Calculated properties

We ran r²SCAN on YMg3Au4 (P4/mmm) and found that its ε2^inter(0.5 eV) is 95, its ε2^inter(0.75 eV) is 40, its ε2^inter(1 eV) is 27, its ε2^inter(1.25 eV) is 21, its ε2^inter(1.5 eV) is 20 and its ε2^inter(2 eV) is 8.3. When hexagonal Hf4 N3 Si1 (P63/mmc, #194) is calculated with r²SCAN, the ε2^inter(0.5 eV) is 63, the ε2^inter(0.75 eV) is 43, the ε2^inter(1 eV) is 45, the ε2^inter(1.25 eV) is 52, the ε2^inter(1.5 eV) is 32 and the ε2^inter(2 eV) is 24. When rhombohedral Pd3 S2 Tl2 (R-3m, #166) is calculated with r²SCAN, the ε2^inter(0.5 eV) is 52, the ε2^inter(0.75 eV) is 27, the ε2^inter(1 eV) is 22, the ε2^inter(1.25 eV) is 21, the ε2^inter(1.5 eV) is 16 and the ε2^inter(2 eV) is 9.4. We ran r²SCAN on tetragonal In3 Mg1 Rh4 (I4/mmm, #139) and found that its ε2^inter(0.5 eV) is 16, its ε2^inter(0.75 eV) is 20, its ε2^inter(1 eV) is 26, its ε2^inter(1.25 eV) is 25, its ε2^inter(1.5 eV) is 22 and its ε2^inter(2 eV) is 19. We ran r²SCAN on Ca2NiPd3Ge4 (P-4m2) and found that its ε2^inter(0.5 eV) is 45, its ε2^inter(0.75 eV) is 60, its ε2^inter(1 eV) is 37, its ε2^inter(1.25 eV) is 26, its ε2^inter(1.5 eV) is 17 and its ε2^inter(2 eV) is 9.6. When orthorhombic Al1 Ru4 Sc3 (Pmmm, #47) is calculated with r²SCAN, the ε2^inter(0.5 eV) is 100, the ε2^inter(0.75 eV) is 51, the ε2^inter(1 eV) is 25, the ε2^inter(1.25 eV) is 15, the ε2^inter(1.5 eV) is 11 and the ε2^inter(2 eV) is 6.4. When orthorhombic Ba1 Mg1 Pd2 (Pmmn, #59) is calculated with r²SCAN, the ε2^inter(0.5 eV) is 32, the ε2^inter(0.75 eV) is 33, the ε2^inter(1 eV) is 22, the ε2^inter(1.25 eV) is 18, the ε2^inter(1.5 eV) is 17 and the ε2^inter(2 eV) is 10. When La2HfPt4Si3 (P-4m2) is calculated with r²SCAN, the ε2^inter(0.5 eV) is 78, the ε2^inter(0.75 eV) is 45, the ε2^inter(1 eV) is 24, the ε2^inter(1.25 eV) is 15, the ε2^inter(1.5 eV) is 14 and the ε2^inter(2 eV) is 15. We ran r²SCAN+rVV10 on hexagonal Ca6 Cu1 Sb2 (P-62m, #189) and found that its ε2^inter(3 eV) is 8.5 and its ε2^inter(5 eV) is 4.2. We ran r²SCAN on orthorhombic Cu5 Ga2 Pt1 (Pbam, #55) and found that its ε2^inter(0.5 eV) is 131, its ε2^inter(0.75 eV) is 73, its ε2^inter(1 eV) is 33, its ε2^inter(1.25 eV) is 19, its ε2^inter(1.5 eV) is 12 and its ε2^inter(2 eV) is 12. When SrCa3Cu (Pm-3m) is calculated with r²SCAN, the ε2^inter(0.5 eV) is 35, the ε2^inter(0.75 eV) is 32, the ε2^inter(1 eV) is 28, the ε2^inter(1.25 eV) is 25, the ε2^inter(1.5 eV) is 14 and the ε2^inter(2 eV) is 6.4. When cubic Ba3 Pt4 Zn4 (I-43m, #217) is calculated with r²SCAN, the ε2^inter(0.5 eV) is 23, the ε2^inter(0.75 eV) is 26, the ε2^inter(1 eV) is 24, the ε2^inter(1.25 eV) is 14, the ε2^inter(1.5 eV) is 11 and the ε2^inter(2 eV) is 18. We ran r²SCAN on tetragonal Au1 Ca5 Cu2 (I4/mcm, #140) and found that its ε2^inter(3 eV) is 3.3 and its ε2^inter(5 eV) is 3.5. We ran r²SCAN on tetragonal Co2 Ge2 U1 (I4/mmm, #139) and found that its ε2^inter(0.5 eV) is 23, its ε2^inter(0.75 eV) is 28, its ε2^inter(1 eV) is 27, its ε2^inter(1.25 eV) is 21, its ε2^inter(1.5 eV) is 19 and its ε2^inter(2 eV) is 16. When CrCoIr2 (Pmm2) is calculated with r²SCAN, the ε2^inter(3 eV) is 25 and the ε2^inter(5 eV) is 9.1. We ran r²SCAN on hexagonal Au1 C2 S1 Zr4 (P-6m2, #187) and found that its ε2^inter(0.5 eV) is 52, its ε2^inter(0.75 eV) is 35, its ε2^inter(1 eV) is 38, its ε2^inter(1.25 eV) is 35, its ε2^inter(1.5 eV) is 20 and its ε2^inter(2 eV) is 12.